Calculated properties

GFN1-xTB (tight binding) predicts that Si2GeC in P-4m2 (remark: doubtful: the cell and its end members may not have kept one structure) has an energy of mixing from SiC and SiGe in the F-43m structure of 196.2 meV/atom.